DFT results

Ta2La3N6 (I4/mmm) (partner: MgO(001), face: (1 0 0)) was studied in a learned potential, on a structure that it relaxed and DFT didn't, where its work of adhesion to MgO(001) by a learned potential, on a structure that it relaxed and DFT didn't equals 1.03 J/m².